Computed values

## c-BN, Mn$_{\mathrm{B}}$ center, charge +1, spin 1/2, about D2d symmetry, nucleus: Mn with 4 N at 1.75 Å, part of the defect and with the most spin
DD-PBE0 on HSE06 geometries results
remark: not checked against measurements
⁵⁵Mn quadrupole coupling constant C$_Q$: 97.7 MHz

## antiferrodistortive SrTiO$_3$, Mn$_{\mathrm{Ti}}$ center, charge 0, spin 3/2, about C1 symmetry, nucleus: Mn with 6 O at 1.86 to 1.96 Å, part of the defect and with the most spin
DD-PBE0 on HSE06 geometries results
remark: not checked against measurements; some of the distortion may be the host's own; its structure isn't quite that of the measured centre
⁵⁵Mn quadrupole coupling constant C$_Q$: 1.01 MHz

## zinc-blende SiGe in F-43m, Mn on Si's site, an ordered alloy, charge -1, spin 2, about Cs symmetry, nucleus: Mn with 4 Ge at 2.46 to 2.52 Å, part of the defect and with the most spin
DD-PBE0 on HSE06 geometries results
remark: not checked against measurements; may be spin-contaminated
⁵⁵Mn quadrupole coupling constant C$_Q$: 53.3 MHz

## wurtzite GaN in P63mc, Mn on Ga's site next to Zn on Ga's site, charge 0, spin 3/2, about Cs symmetry, nucleus: Mn with 4 N at 1.81 to 1.94 Å, part of the defect and with the most spin
r2SCAN on HSE06 geometries results
remark: not checked against measurements
⁵⁵Mn quadrupole coupling constant C$_Q$: 65.8 MHz